Calculated properties

crystal & space group & system & method & remark & result & lab value \\
\hline
Pd2Ag7Cu3Sn4 & Pm & -2.4% uniaxial strain along [001] & PET-OMat-S (machine-learned potential) & - & energy relative to the unstrained cell 1.703 meV/atom; uniaxial stress, positive in tension -1.280 GPa & - \\
rock-salt TiN & Fm-3m & - & PBEsol & - & elastic constant C44 171.3 GPa & C44 = 163 GPa (cubic) \\
Al1 Ga1 N1 P1 & P3m1, #156 & +2.4% uniaxial strain along [11-20] & LDA & without LO-TO splitting & top optical phonon 670 cm-1 & - \\
Ag1 Mo2 Pt1 & Pmm2, #25 & +2% uniaxial strain along [001] & PBE & - & volume 16.0 Å³/atom & - \\
Cl6 Sb1 Tl3 & Fm$\bar{3}$m, #225 & at 3 GPa & rSCAN & - & calculated smallest direct gap 0.963 eV & - \\
Co6 Ta1 W1 & P$\bar{6}$m2, #187 & - & EAM (force field) & - & lowest optical phonon at the zone centre (negative if imaginary) 41.43 cm⁻¹ & - \\
Ru4 Ta3 Ti1 & Cmmm, #65 & - & PET-OMat-S (machine-learned potential) & - & energy of formation -0.43 eV/atom & - \\
delafossite LuAgO$_2$ & - & +1.5% uniaxial strain along [11-20] & HSE06@PBE & - & calculated smallest direct gap 4.473 eV & - \\
In6 N1 P5 & C222, #21 & - & SevenNet-0 (machine-learned potential) & - & lowest optical phonon at the zone centre (negative if imaginary) 58.01 cm⁻¹ & - \\
Ge1 O8 Si2 Zr1 & P2/m, #10 & -2% biaxial strain in the (100) plane & rigid-ion Morse (force field) & - & volume 9.5 Å³/atom & - \\
Al2 As5 B3 & C2, #5 & - & r2SCAN & - & mean electron mass 0.35 m_e & - \\
Ga1 H1 Pb1 Sn1 & P3m1, #156 & - & HSE06 & - & calculated band gap 0.00 eV & - \\